First-principles data

## orthorhombic C₃S₂ (Cmce, orthorhombic), at 2 GPa
r2SCAN+D3(BJ) results
atomic volume: 17.9 A^3/atom

## rhombohedral CNTiV (R3m, rhombohedral), at 5 GPa
GGA-PBEsol results
atomic volume: 8.9 A^3/atom